Relaxed structures from a DFT study of N on O's site next to Y on Hf's site in HfSiO4 (I41/amd)

They can include metastable forms and reference structures, such as a clean host or a free molecule. Learned potentials proposed many of the starting structures, and made any amorphous part.

A periodic cell (Hf29NO119Si30Y, net moment 2 μB), relaxed in HSE06:
180
Lattice="9.8859 3.2953 8.9375 3.2953 -9.8859 -8.9375 -3.2953 9.8859 -8.9375" pbc="T T T"
O 0.025 1.223 -15.967
Si 0.007 0.008 -14.898
O 1.218 -3.281 -14.48
O 1.216 0.015 -13.815
Hf 3.296 0 -13.407
Si -0.018 3.31 -13.41
O 3.294 -2.082 -12.992
O 3.274 2.084 -12.999
O -0.023 2.098 -12.338
O -0.023 4.521 -12.337
Si 3.294 -3.293 -11.915
Hf 0.006 0.035 -11.923
Si 3.248 3.297 -11.919
O 2.085 0.012 -11.499
O 4.507 -0.015 -11.51
O -2.083 6.596 -11.498
O 2.027 3.297 -10.858
O 2.081 -3.281 -10.84
O 4.505 -3.304 -10.84
O 4.435 3.327 -10.838
Si 3.295 -6.587 -10.426
Si 3.3 0.002 -10.427
Hf -0.017 3.31 -10.425
Y 6.589 3.245 -10.332
O 6.592 -1.304 -9.991
O 6.595 1.078 -10.025
O 0.004 1.237 -10.016
O -0.007 5.383 -10.012
O 3.29 -5.372 -9.353
O 3.302 -1.211 -9.352
O 3.305 1.213 -9.35
O 3.3 -7.794 -9.347
O 3.284 5.383 -9.345
Hf 3.295 -9.879 -8.939
Hf 3.298 -3.292 -8.935
Si 6.596 -0.086 -8.925
Si 0.01 0.029 -8.939
Hf 3.294 3.298 -8.938
Si -0.002 6.592 -8.934
O 1.216 -3.263 -8.519
O 5.376 -3.325 -8.514
O 1.206 3.303 -8.522
O 5.333 3.287 -8.407
O 7.847 3.288 -8.407
O 5.371 -6.596 -7.863
O 1.22 0.012 -7.861
O -1.214 6.586 -7.86
O 1.21 6.593 -7.859
O 5.385 -0.04 -7.848
O 7.806 -0.044 -7.846
Hf 3.283 -6.589 -7.452
Si 6.592 -3.314 -7.444
Hf 3.309 0.001 -7.448
Si -0.004 3.299 -7.447
Si 6.59 3.29 -7.397
Hf 3.292 6.581 -7.449
O 3.284 -4.506 -7.035
O 3.299 -2.081 -7.033
O 3.27 2.072 -7.025
O 9.915 2.08 -7.023
O 3.268 4.509 -7.024
O 6.597 -4.523 -6.367
O 6.595 -2.101 -6.366
O -0.008 2.085 -6.373
O -0.005 4.508 -6.366
O -0.002 8.671 -6.372
O 6.592 2.071 -6.33
O 6.587 4.512 -6.333
Hf 6.56 -6.602 -5.969
Si 3.291 -3.294 -5.959
Hf 0.03 0 -5.967
Si 3.291 3.29 -5.959
Hf 0.002 6.593 -5.957
Hf 6.583 6.592 -5.957
Hf 6.595 -0.007 -5.949
O 8.661 6.598 -5.553
O 4.493 -6.578 -5.545
O 2.096 -0.01 -5.542
O 4.518 -0.003 -5.544
O 8.678 0.022 -5.54
O 2.079 6.588 -5.544
O 4.504 6.583 -5.547
O 2.08 -3.289 -4.882
O 4.505 -3.301 -4.885
O 8.676 -3.293 -4.868
O 2.081 3.287 -4.878
O 4.504 3.29 -4.883
O 8.678 3.307 -4.886
O 2.081 9.871 -4.891
Hf 6.578 -3.3 -4.47
Si 3.31 -0.007 -4.468
Si 9.891 0.057 -4.475
Hf 0.009 3.299 -4.469
Hf 6.592 3.296 -4.46
Si 3.293 6.576 -4.472
O 6.584 -5.382 -4.068
O 6.601 -1.216 -4.052
O 0.006 1.211 -4.071
O -0.004 5.38 -4.053
O 6.585 7.805 -4.057
O 6.596 1.211 -4.04
O 6.587 5.381 -4.044
N 9.886 -5.247 -3.676
O 3.317 -1.22 -3.396
O 9.889 -1.144 -3.387
O 3.313 1.207 -3.398
O 9.891 1.259 -3.396
O 3.292 5.361 -3.401
O 3.294 7.783 -3.394
Hf 3.29 -3.293 -2.978
Si 0.045 0.004 -2.982
Si 6.601 -0.003 -2.973
Hf 3.294 3.28 -2.985
Si 6.582 6.596 -2.977
Hf 3.296 9.843 -2.962
Hf 9.884 -3.142 -2.928
O 5.376 -3.306 -2.567
O 7.799 -3.277 -2.566
O 11.969 -3.272 -2.567
O 1.21 3.287 -2.567
O 5.376 3.294 -2.566
O 7.808 3.303 -2.566
O 5.382 9.87 -2.57
O 1.266 -0.002 -1.921
O 5.391 -0.01 -1.897
O 7.814 0.006 -1.899
O 5.372 6.586 -1.9
O 7.791 6.602 -1.897
Si 6.585 -3.297 -1.489
Hf 3.31 -0.008 -1.486
Hf 9.891 0.066 -1.476
Si 6.592 3.298 -1.5
Hf 3.292 6.551 -1.493
Si 6.588 9.887 -1.487
O 9.882 -4.4 -1.139
O 3.301 -2.085 -1.073
O 3.292 2.069 -1.08
O 9.897 2.116 -1.077
O 3.282 4.486 -1.084
O 9.883 -1.997 -1.044
O 6.591 -2.082 -0.417
O 6.593 2.084 -0.424
O 6.591 4.508 -0.421
O 6.587 8.674 -0.41
O 6.585 11.098 -0.41
Si 9.88 -3.253 -0.007
Hf 6.594 -0.009 0.001
Si 3.285 3.279 -0.006
Hf 6.585 6.596 0.002
O 2.086 -0.006 0.41
O 4.513 -0.004 0.419
O 8.675 0.035 0.42
O 4.512 6.558 0.423
O 8.663 6.595 0.422
O 8.67 -3.287 1.072
O 11.091 -3.287 1.07
O 4.503 3.29 1.056
O 8.679 3.312 1.059
Hf 6.59 3.286 1.436
Si 3.294 -0.006 1.488
Si 9.889 0.012 1.493
Hf 6.592 9.892 1.492
O 6.596 -1.223 1.897
O 6.589 1.202 1.896
O 6.591 5.36 1.918
O 6.588 7.798 1.912
O 9.887 -1.207 2.56
O 3.289 1.208 2.561
O 9.894 1.22 2.57
Si 6.591 -0.015 2.975
Si 6.59 6.583 2.983
O 5.358 3.221 3.337
O 7.822 3.221 3.337
O 7.805 -0.012 4.049
O 7.799 6.596 4.068
Si 6.59 3.121 4.347
Hf 9.885 0.003 4.469
O 9.903 2.085 4.88
O 6.589 2.042 5.498
O 8.744 3.334 7.037

A periodic cell (Hf29NO119Si30Y, charge -1, net moment 1 μB), relaxed in HSE06:
180
Lattice="9.8859 3.2953 8.9375 3.2953 -9.8859 -8.9375 -3.2953 9.8859 -8.9375" pbc="T T T"
O 0.025 1.222 -15.96
Si 0.006 0.002 -14.896
O 1.215 -3.295 -14.482
O 1.214 0.008 -13.813
Hf 3.298 -0.001 -13.408
Si -0.011 3.303 -13.406
O 3.288 -2.084 -12.994
O 3.265 2.081 -13.001
O -0.022 2.089 -12.336
O -0.025 4.517 -12.335
Si 3.295 -3.293 -11.916
Hf 0.002 0.019 -11.922
Si 3.238 3.294 -11.921
O 2.079 0.006 -11.498
O 4.499 -0.017 -11.512
O -2.079 6.595 -11.5
O 2.01 3.301 -10.867
O 2.084 -3.282 -10.84
O 4.505 -3.303 -10.84
O 4.405 3.298 -10.825
Si 3.295 -6.59 -10.424
Si 3.296 -0.001 -10.427
Hf -0.019 3.304 -10.421
Y 6.59 3.296 -10.419
O 6.589 -1.296 -9.981
O 6.594 1.097 -10.039
O -0.001 1.227 -10.014
O -0.007 5.381 -10.011
O 3.29 -5.374 -9.352
O 3.301 -1.214 -9.352
O 3.302 -7.795 -9.341
O 3.29 1.207 -9.347
O 3.285 5.385 -9.342
Hf 3.296 -3.294 -8.935
Si 6.592 -0.061 -8.935
Si 0.006 0.017 -8.94
Hf 3.304 3.295 -8.941
Si -0.001 6.592 -8.936
O 1.22 -3.261 -8.516
O 5.372 -3.327 -8.516
O 1.208 3.297 -8.526
O 5.328 3.296 -8.417
O 7.852 3.297 -8.417
O 5.375 -6.592 -7.861
O 1.215 0.005 -7.861
O 5.381 -0.021 -7.854
O 7.803 -0.028 -7.852
O -1.213 6.584 -7.861
O 1.211 6.598 -7.861
Hf 3.288 -6.591 -7.444
Si 6.587 -3.308 -7.446
Hf 3.302 0.003 -7.447
Si 0.002 3.299 -7.448
Si 6.589 3.298 -7.419
Hf 3.295 6.585 -7.446
O 3.289 -4.506 -7.032
O 3.302 -2.081 -7.032
O 3.269 2.074 -7.023
O 9.912 2.076 -7.021
O 3.267 4.513 -7.02
O 6.596 -4.516 -6.367
O 6.576 -2.089 -6.377
O -0.006 2.086 -6.373
O 0.014 4.513 -6.374
O -0.011 8.668 -6.375
O 6.591 2.08 -6.341
O 6.588 4.515 -6.34
Hf 6.585 -6.598 -5.965
Si 3.296 -3.294 -5.957
Hf 0.005 0.001 -5.963
Hf 6.594 0 -5.958
Si 3.287 3.293 -5.957
Hf -0.001 6.591 -5.958
Hf 6.586 6.594 -5.952
O 4.499 -6.579 -5.541
O 2.091 -0.008 -5.542
O 4.515 0.001 -5.548
O 8.676 0.01 -5.543
O 2.078 6.594 -5.543
O 4.504 6.584 -5.539
O 8.666 6.592 -5.544
O 2.083 -3.289 -4.882
O 4.509 -3.301 -4.883
O 8.658 -3.23 -4.894
O 2.079 3.288 -4.875
O 4.503 3.293 -4.883
O 8.676 3.302 -4.885
O 2.072 9.843 -4.902
Hf 6.596 -3.296 -4.471
Si 3.307 -0.004 -4.47
Si 9.889 0.022 -4.471
Hf -0.006 3.298 -4.469
Hf 6.59 3.297 -4.467
Si 3.29 6.582 -4.468
O 6.582 -5.382 -4.066
O 6.59 -1.21 -4.055
O 0.01 1.211 -4.068
O 0.006 5.38 -4.053
O 6.591 7.803 -4.054
O 6.594 1.215 -4.045
O 6.587 5.379 -4.042
N 9.887 -5.303 -3.525
O 3.321 -1.219 -3.399
O 9.888 -1.173 -3.382
O 3.318 1.21 -3.399
O 9.889 1.242 -3.404
O 3.288 5.363 -3.4
O 3.292 7.786 -3.387
Hf 3.295 -3.294 -2.98
Si 0.056 0.001 -2.983
Si 6.598 0 -2.977
Hf 3.292 3.284 -2.984
Si 6.582 6.593 -2.974
Hf 3.295 9.872 -2.971
Hf 9.885 -3.246 -2.949
O 5.374 -3.304 -2.564
O 7.795 -3.286 -2.569
O 11.974 -3.283 -2.567
O 1.213 3.287 -2.561
O 5.376 3.296 -2.563
O 7.804 3.3 -2.563
O 5.387 9.87 -2.574
O 1.285 0.002 -1.931
O 5.39 -0.004 -1.899
O 7.81 0.01 -1.902
O 5.371 6.584 -1.9
O 7.791 6.597 -1.896
Si 6.588 -3.298 -1.489
Hf 3.313 -0.005 -1.485
Hf 9.889 0.038 -1.49
Si 6.59 3.298 -1.491
Hf 3.291 6.564 -1.492
Si 6.591 9.885 -1.49
O 9.882 -4.386 -1.078
O 3.302 -2.085 -1.075
O 3.297 2.073 -1.077
O 9.893 2.105 -1.081
O 3.285 4.492 -1.082
O 9.886 -1.988 -1.032
O 6.594 -2.08 -0.42
O 6.59 2.083 -0.418
O 6.59 4.509 -0.414
O 6.586 8.67 -0.417
O 6.597 11.091 -0.408
Hf 13.171 -6.59 -0.003
Si 9.883 -3.225 0.015
Hf 6.597 -0.004 0.004
Si 3.289 3.285 -0.004
Hf 6.583 6.592 0.011
O 2.085 -0.004 0.409
O 4.512 -0.006 0.42
O 8.674 0.032 0.422
O 4.508 6.562 0.422
O 8.667 6.596 0.423
O 8.671 -3.258 1.096
O 11.096 -3.261 1.094
O 4.505 3.293 1.06
O 8.675 3.305 1.061
Si 3.291 -0.006 1.487
Si 9.89 0.013 1.492
Hf 6.59 3.288 1.475
Hf 6.589 9.886 1.49
O 6.593 -1.223 1.891
O 6.588 1.197 1.896
O 6.591 5.372 1.923
O 6.587 7.799 1.893
O 9.895 -1.202 2.564
O 3.29 1.207 2.56
O 9.891 1.22 2.57
Si 6.59 -0.017 2.976
Si 6.59 6.597 2.991
O 5.364 3.233 3.344
O 7.816 3.235 3.345
O 7.812 -0.04 4.037
O 7.818 6.657 4.043
Si 6.59 3.222 4.408
Hf 9.882 0.003 4.467
O 9.912 2.083 4.877
O 6.589 1.987 5.433
O 8.775 3.303 7.051

A periodic cell (Hf29NO119Si30Y, charge -2), relaxed in HSE06:
180
Lattice="9.8859 3.2953 8.9375 3.2953 -9.8859 -8.9375 -3.2953 9.8859 -8.9375" pbc="T T T"
O 0.028 1.222 -15.954
Si 0.007 0 -14.894
O 1.213 -3.307 -14.485
O 1.216 0.006 -13.812
Hf 3.3 0.002 -13.408
Si -0.004 3.298 -13.404
O 3.285 -2.082 -12.993
O 3.271 2.081 -13.002
O -0.021 2.082 -12.334
O -0.027 4.515 -12.335
Si 3.296 -3.294 -11.918
Hf 0.001 0.003 -11.92
Si 3.24 3.294 -11.919
O 2.08 0.004 -11.498
O 4.497 -0.012 -11.511
O -2.077 6.598 -11.501
O 1.999 3.304 -10.877
O 2.091 -3.282 -10.839
O 4.507 -3.302 -10.842
O 4.381 3.261 -10.798
Y 6.59 3.337 -10.481
Si 3.298 -6.588 -10.422
Si 3.295 -0.001 -10.426
Hf -0.018 3.297 -10.421
O 6.587 -1.287 -9.976
O 6.593 1.114 -10.045
O -0.001 1.218 -10.015
O -0.01 5.379 -10.01
O 3.305 -1.217 -9.352
O 3.303 -7.794 -9.338
O 3.294 -5.374 -9.345
O 3.275 1.2 -9.339
O 3.287 5.386 -9.34
Hf 3.293 -3.295 -8.934
Si 0.006 0.002 -8.945
Si 6.589 -0.043 -8.941
Hf 3.309 3.292 -8.941
Hf 9.871 3.293 -8.94
Si -0.001 6.591 -8.936
O 1.227 -3.25 -8.509
O 5.371 -3.325 -8.519
O 1.208 3.294 -8.529
O 5.322 3.301 -8.415
O 7.857 3.3 -8.415
O 5.378 -6.591 -7.862
O 1.213 -0.006 -7.863
O 5.378 -0.008 -7.857
O 7.801 -0.016 -7.856
O -1.212 6.582 -7.861
O 1.211 6.599 -7.862
Hf 3.294 -6.593 -7.438
Si 6.585 -3.304 -7.446
Hf 3.296 0.003 -7.444
Si 0.004 3.298 -7.448
Si 6.589 3.301 -7.429
Hf 3.297 6.587 -7.444
O 3.294 -4.506 -7.028
O 3.309 -2.081 -7.03
O 3.265 2.075 -7.018
O 9.914 2.074 -7.017
O 3.262 4.517 -7.014
O 6.592 -4.513 -6.37
O 6.567 -2.082 -6.384
O -0.001 2.084 -6.377
O 0.024 4.515 -6.38
O -0.015 8.667 -6.376
O 6.59 2.084 -6.344
O 6.589 4.515 -6.34
Hf 6.608 -6.594 -5.961
Si 3.301 -3.293 -5.955
Hf 6.594 0.002 -5.961
Si 3.282 3.295 -5.955
Hf -0.003 6.587 -5.958
Hf 6.589 6.595 -5.949
O 4.504 -6.583 -5.54
O 2.088 -0.01 -5.542
O 4.513 0.005 -5.549
O 8.676 -0.001 -5.546
O 2.078 6.602 -5.542
O 4.504 6.588 -5.531
O 8.67 6.589 -5.537
O 2.086 -3.288 -4.883
O 4.512 -3.301 -4.879
O 8.645 -3.217 -4.929
O 2.076 3.29 -4.87
O 4.502 3.297 -4.884
O 8.676 3.3 -4.884
O 2.068 9.837 -4.906
Hf 6.611 -3.297 -4.466
Si 3.304 -0.003 -4.472
Si 9.887 -0.009 -4.464
Hf -0.02 3.295 -4.463
Hf 6.589 3.297 -4.47
Si 3.288 6.593 -4.463
O 6.572 -5.382 -4.064
O 6.58 -1.207 -4.06
O 0.022 1.21 -4.065
O 0.015 5.383 -4.058
O 6.594 7.805 -4.052
O 6.594 1.216 -4.047
O 6.587 5.379 -4.041
N 9.887 -5.305 -3.481
O 3.323 -1.218 -3.401
O 9.887 -1.193 -3.376
O 3.323 1.213 -3.402
O 9.889 1.232 -3.416
O 3.287 5.37 -3.399
O 3.29 7.796 -3.384
Hf 9.886 -3.406 -2.976
Hf 3.298 -3.295 -2.982
Si 0.055 0.001 -2.98
Si 6.596 0 -2.979
Hf 3.291 3.289 -2.984
Si 6.583 6.594 -2.974
Hf 3.296 9.907 -2.976
O 5.364 -3.302 -2.554
O 7.78 -3.271 -2.574
O 11.992 -3.269 -2.572
O 1.224 3.29 -2.551
O 5.376 3.297 -2.565
O 7.802 3.297 -2.564
O 5.389 9.875 -2.575
O 1.297 0.006 -1.94
O 5.387 -0.005 -1.901
O 7.804 0.011 -1.902
O 5.37 6.586 -1.903
O 7.792 6.595 -1.897
Si 6.587 -3.295 -1.489
Hf 3.314 -0.003 -1.486
Hf 9.889 0.003 -1.508
Si 6.589 3.297 -1.489
Hf 3.29 6.577 -1.492
Si 6.593 9.886 -1.491
O 3.299 -2.084 -1.074
O 3.3 2.076 -1.077
O 9.895 2.094 -1.089
O 3.288 4.497 -1.083
O 9.883 -4.388 -1.035
O 9.889 -1.967 -0.982
O 6.591 -2.08 -0.414
O 6.586 2.081 -0.419
O 6.591 4.511 -0.418
O 6.585 8.667 -0.425
O 6.61 11.085 -0.401
Si 9.886 -3.21 0.032
Hf 6.601 -0.002 0.004
Si 3.29 3.29 -0.005
Hf 6.583 6.588 0.01
O 2.086 -0.002 0.409
O 4.512 -0.008 0.42
O 8.671 0.04 0.428
O 4.505 6.566 0.42
O 8.669 6.594 0.422
O 8.672 -3.256 1.115
O 11.1 -3.26 1.113
O 4.506 3.295 1.056
O 8.675 3.297 1.054
Si 3.292 -0.006 1.487
Si 9.891 0.016 1.489
Hf 6.591 3.285 1.496
Hf 6.588 9.884 1.491
O 6.592 -1.224 1.894
O 6.585 1.19 1.891
O 6.592 5.381 1.908
O 6.587 7.803 1.877
O 9.899 -1.2 2.564
O 3.292 1.207 2.56
O 9.891 1.22 2.573
Si 6.589 -0.016 2.976
Hf 9.869 3.298 2.977
Si 6.591 6.603 2.981
O 5.376 3.242 3.329
O 7.805 3.242 3.328
O 7.815 -0.046 4.032
O 7.833 6.671 4.007
Si 6.591 3.303 4.446
Hf 9.881 0.008 4.464
O 9.907 2.084 4.876
O 6.59 1.984 5.402
O 8.801 3.267 7.078

A periodic cell (Hf29NO119Si30Y, net moment 2 μB), relaxed in DD-r2SCAN (26.9% exact exchange):
180
Lattice="9.8282 3.2761 8.9057 3.2761 -9.8282 -8.9057 -3.2761 9.8282 -8.9057" pbc="T T T"
O 0.025 1.216 -15.906
Si 0.007 0.006 -14.844
O 1.212 -3.264 -14.425
O 1.21 0.014 -13.769
Hf 3.277 -0.003 -13.359
Si -0.019 3.288 -13.363
O 3.274 -2.071 -12.942
O 3.254 2.067 -12.949
O -0.024 2.083 -12.298
O -0.024 4.494 -12.297
Si 3.274 -3.276 -11.873
Hf 0.005 0.033 -11.88
Si 3.228 3.275 -11.878
O 2.07 0.01 -11.454
O 4.481 -0.019 -11.465
O -2.069 6.556 -11.453
O 2.067 -3.264 -10.806
O 4.48 -3.288 -10.806
O 2.013 3.275 -10.824
O 4.409 3.307 -10.804
Si 3.275 -6.551 -10.389
Si 3.281 0 -10.39
Hf -0.019 3.289 -10.388
Y 6.551 3.223 -10.296
O 6.553 -1.302 -9.95
O 6.557 1.068 -9.985
O 0.003 1.23 -9.976
O -0.007 5.347 -9.972
O 3.281 -7.753 -9.317
O 3.27 -5.342 -9.324
O 3.282 -1.208 -9.322
O 3.285 1.205 -9.321
O 3.264 5.347 -9.316
Hf 3.279 -3.275 -8.903
Si 6.557 -0.089 -8.892
Si 0.01 0.028 -8.907
Hf 3.273 3.276 -8.906
Si -0.002 6.551 -8.903
O 5.342 -3.309 -8.48
O 1.211 -3.245 -8.485
O 1.2 3.281 -8.489
O 5.299 3.265 -8.372
O 7.803 3.267 -8.372
O 5.338 -6.56 -7.838
O 1.214 0.011 -7.837
O 5.352 -0.043 -7.823
O 7.762 -0.047 -7.821
O -1.209 6.545 -7.836
O 1.204 6.552 -7.835
Hf 3.263 -6.553 -7.425
Si 6.553 -3.297 -7.418
Hf 3.289 -0.001 -7.421
Si -0.004 3.278 -7.421
Si 6.551 3.268 -7.37
Hf 3.273 6.54 -7.423
O 3.264 -4.484 -7.006
O 3.28 -2.07 -7.004
O 3.25 2.055 -6.996
O 9.857 2.064 -6.994
O 3.248 4.481 -6.995
O -0.009 2.069 -6.355
O -0.003 8.616 -6.353
O 6.56 -4.501 -6.348
O 6.556 -2.09 -6.348
O 6.553 2.054 -6.312
O -0.005 4.481 -6.347
O 6.548 4.485 -6.314
Hf 6.521 -6.566 -5.948
Si 3.272 -3.278 -5.938
Hf 0.029 -0.002 -5.946
Hf 6.557 -0.01 -5.928
Si 3.271 3.267 -5.937
Hf 0.002 6.552 -5.936
Hf 6.545 6.551 -5.936
O 4.468 -6.542 -5.52
O 2.081 -0.013 -5.518
O 4.493 -0.006 -5.521
O 8.625 0.02 -5.516
O 2.064 6.547 -5.52
O 4.479 6.541 -5.523
O 8.609 6.557 -5.529
O 2.067 -3.272 -4.868
O 4.481 -3.284 -4.872
O 8.624 -3.273 -4.854
O 2.066 3.265 -4.864
O 4.479 3.267 -4.87
O 8.625 3.286 -4.873
O 2.067 9.809 -4.878
Hf 6.541 -3.283 -4.454
Si 3.291 -0.01 -4.452
Si 9.834 0.056 -4.459
Hf 0.007 3.278 -4.453
Si 3.273 6.533 -4.457
Hf 6.553 3.274 -4.444
O 6.547 -5.352 -4.05
O 0.005 1.204 -4.053
O 6.562 -1.212 -4.034
O 6.558 1.203 -4.021
O -0.004 5.344 -4.034
O 6.548 5.345 -4.026
O 6.547 7.758 -4.039
N 9.828 -5.226 -3.66
O 3.299 -1.217 -3.388
O 9.831 -1.139 -3.377
O 3.294 1.199 -3.389
O 9.833 1.253 -3.388
O 3.272 5.323 -3.393
O 3.275 7.735 -3.385
Hf 3.271 -3.276 -2.967
Si 0.045 0.002 -2.972
Si 6.563 -0.005 -2.963
Hf 3.274 3.257 -2.975
Si 6.543 6.555 -2.966
Hf 9.826 -3.122 -2.917
Hf 3.277 9.78 -2.949
O 5.343 -3.289 -2.555
O 7.755 -3.261 -2.553
O 11.897 -3.256 -2.554
O 1.204 3.264 -2.554
O 5.342 3.272 -2.553
O 7.763 3.282 -2.553
O 5.349 9.809 -2.557
O 1.26 -0.005 -1.919
O 5.358 -0.012 -1.894
O 7.77 0.004 -1.896
O 5.338 6.545 -1.897
O 7.746 6.562 -1.894
Si 6.547 -3.28 -1.484
Hf 3.292 -0.011 -1.481
Hf 9.833 0.065 -1.47
Si 6.553 3.276 -1.494
Hf 3.272 6.508 -1.488
Si 6.55 9.827 -1.482
O 9.824 -4.376 -1.133
O 3.282 -2.073 -1.066
O 3.273 2.052 -1.071
O 9.838 2.101 -1.069
O 3.262 4.458 -1.076
O 9.826 -1.986 -1.037
O 6.552 -2.071 -0.42
O 6.555 2.067 -0.426
O 6.552 4.481 -0.423
O 6.549 8.619 -0.413
O 6.546 11.033 -0.413
Si 9.822 -3.236 -0.007
Hf 0 0.004 -0.002
Hf 6.556 -0.011 0.001
Si 3.266 3.257 -0.005
Hf 6.546 6.555 0.002
O 2.072 -0.009 0.412
O 4.489 -0.007 0.421
O 8.622 0.033 0.423
O 4.487 6.516 0.425
O 8.61 6.555 0.424
O 4.478 3.269 1.049
O 8.618 -3.269 1.064
O 11.028 -3.27 1.063
O 8.626 3.29 1.052
Hf 6.551 3.265 1.432
Si 3.275 -0.009 1.482
Si 9.831 0.01 1.487
Hf 6.553 9.832 1.486
O 6.558 -1.221 1.893
O 6.55 1.193 1.894
O 6.552 5.325 1.919
O 6.549 7.752 1.908
O 9.829 -1.204 2.546
O 3.27 1.2 2.547
O 9.836 1.212 2.557
Si 6.553 -0.019 2.963
Si 6.551 6.545 2.973
O 5.325 3.196 3.33
O 7.778 3.196 3.331
O 7.761 -0.016 4.03
O 7.754 6.559 4.051
Si 6.551 3.088 4.33
Hf 9.827 0 4.453
O 9.845 2.069 4.866
O 6.551 2.019 5.476
O 8.692 3.314 7.007

A periodic cell (Hf29NO119Si30Y, charge -1, net moment 1 μB), relaxed in DD-r2SCAN (26.9% exact exchange):
180
Lattice="9.8282 3.2761 8.9057 3.2761 -9.8282 -8.9057 -3.2761 9.8282 -8.9057" pbc="T T T"
O 0.027 1.215 -15.9
Si 0.006 0.001 -14.844
O 1.209 -3.278 -14.427
O 1.209 0.007 -13.768
Hf 3.279 -0.002 -13.361
Si -0.011 3.283 -13.359
O 3.245 2.066 -12.952
O 3.268 -2.071 -12.944
O -0.023 2.075 -12.296
O -0.026 4.492 -12.296
Si 3.276 -3.275 -11.874
Hf 0.001 0.018 -11.879
Si 3.219 3.273 -11.879
O 2.065 0.005 -11.453
O 4.474 -0.019 -11.467
O -2.065 6.556 -11.455
O 2.071 -3.264 -10.806
O 4.481 -3.285 -10.806
O 1.996 3.281 -10.834
O 4.379 3.276 -10.789
Si 3.276 -6.553 -10.387
Si 3.277 -0.002 -10.391
Hf -0.02 3.284 -10.385
Y 6.552 3.275 -10.382
O 6.556 1.088 -10
O -0.001 1.221 -9.975
O -0.007 5.347 -9.972
O 6.55 -1.292 -9.942
O 3.284 -7.752 -9.312
O 3.27 -5.342 -9.323
O 3.282 -1.21 -9.323
O 3.269 1.2 -9.317
O 3.266 5.35 -9.313
Hf 3.277 -3.276 -8.904
Si 6.554 -0.063 -8.903
Si 0.006 0.016 -8.908
Hf 3.283 3.274 -8.91
Si -0.001 6.552 -8.904
O 5.339 -3.31 -8.482
O 1.214 -3.243 -8.482
O 1.202 3.276 -8.493
O 5.294 3.275 -8.383
O 7.808 3.276 -8.382
O 5.343 -6.554 -7.837
O 1.21 0.004 -7.838
O 5.348 -0.022 -7.83
O 7.759 -0.03 -7.828
O -1.208 6.544 -7.838
O 1.206 6.559 -7.837
Hf 3.269 -6.554 -7.418
Si 6.549 -3.29 -7.419
Hf 3.282 0.002 -7.421
Si 0.001 3.279 -7.422
Si 6.551 3.277 -7.393
Hf 3.276 6.545 -7.42
O 3.27 -4.483 -7.004
O 3.283 -2.069 -7.003
O 3.249 2.059 -6.994
O 9.856 2.061 -6.993
O 3.247 4.487 -6.991
O 6.537 -2.077 -6.359
O -0.007 2.071 -6.355
O 0.016 4.487 -6.356
O -0.012 8.614 -6.357
O 6.559 -4.492 -6.348
O 6.552 2.065 -6.322
O 6.549 4.489 -6.322
Hf 6.546 -6.561 -5.944
Si 3.277 -3.276 -5.937
Hf 0.006 0 -5.942
Hf 6.555 -0.002 -5.937
Si 3.268 3.272 -5.937
Hf -0.001 6.551 -5.937
Hf 6.548 6.555 -5.931
O 4.475 -6.542 -5.518
O 2.077 -0.009 -5.518
O 4.49 0 -5.525
O 8.623 0.009 -5.52
O 4.479 6.544 -5.515
O 2.064 6.555 -5.52
O 8.614 6.552 -5.522
O 2.07 -3.271 -4.869
O 4.484 -3.283 -4.87
O 8.606 -3.207 -4.881
O 2.065 3.267 -4.862
O 4.479 3.273 -4.871
O 8.623 3.282 -4.872
O 2.058 9.783 -4.889
Hf 6.557 -3.278 -4.456
Si 3.288 -0.006 -4.455
Si 9.831 0.022 -4.455
Hf -0.006 3.278 -4.454
Hf 6.552 3.277 -4.451
Si 3.271 6.542 -4.452
O 6.545 -5.35 -4.048
O 6.551 -1.206 -4.037
O 0.009 1.204 -4.05
O 6.556 1.208 -4.027
O 0.006 5.346 -4.035
O 6.548 5.345 -4.024
O 6.553 7.758 -4.036
N 9.829 -5.271 -3.521
O 3.303 -1.215 -3.391
O 9.83 -1.167 -3.373
O 3.3 1.203 -3.392
O 9.831 1.236 -3.396
O 3.269 5.328 -3.393
O 3.272 7.739 -3.379
Hf 3.276 -3.276 -2.97
Si 0.056 -0.001 -2.973
Si 6.56 -0.001 -2.967
Hf 3.273 3.263 -2.973
Si 6.544 6.554 -2.964
Hf 3.276 9.811 -2.959
Hf 9.827 -3.224 -2.938
O 5.342 -3.287 -2.551
O 7.751 -3.267 -2.556
O 11.903 -3.265 -2.555
O 5.343 3.276 -2.55
O 7.76 3.28 -2.55
O 5.354 9.81 -2.562
O 1.208 3.266 -2.548
O 1.279 0.001 -1.929
O 5.358 -0.005 -1.896
O 7.766 0.009 -1.899
O 5.337 6.544 -1.898
O 7.746 6.557 -1.893
Si 6.549 -3.28 -1.484
Hf 3.295 -0.007 -1.48
Hf 9.832 0.038 -1.486
Si 6.551 3.278 -1.486
Hf 3.272 6.523 -1.487
Si 6.553 9.826 -1.486
O 9.824 -4.362 -1.072
O 3.283 -2.072 -1.068
O 3.278 2.057 -1.069
O 9.835 2.091 -1.073
O 3.266 4.465 -1.075
O 9.829 -1.976 -1.025
O 6.555 -2.068 -0.423
O 6.552 2.068 -0.42
O 6.552 4.483 -0.416
O 6.548 8.616 -0.421
O 6.559 11.027 -0.411
Hf 13.095 -6.553 -0.004
Si 9.826 -3.207 0.015
Hf 6.559 -0.005 0.003
Si 3.27 3.264 -0.004
Hf 6.545 6.552 0.011
O 2.072 -0.006 0.41
O 4.488 -0.008 0.422
O 8.622 0.031 0.424
O 4.483 6.522 0.424
O 8.614 6.556 0.425
O 8.619 -3.24 1.087
O 11.033 -3.243 1.085
O 4.481 3.272 1.051
O 8.623 3.285 1.052
Si 3.272 -0.008 1.481
Si 9.833 0.012 1.486
Hf 6.552 3.267 1.47
Hf 6.551 9.827 1.484
O 6.554 -1.219 1.888
O 6.55 1.189 1.893
O 6.553 5.338 1.922
O 6.548 7.754 1.889
O 3.27 1.2 2.547
O 9.838 -1.198 2.55
O 9.834 1.214 2.556
Si 6.552 -0.019 2.965
Si 6.552 6.559 2.98
O 5.331 3.21 3.335
O 7.772 3.211 3.336
O 7.768 -0.043 4.018
O 7.774 6.622 4.024
Si 6.552 3.198 4.39
Hf 9.825 0.002 4.45
O 9.854 2.068 4.863
O 6.551 1.971 5.41
O 8.725 3.282 7.023
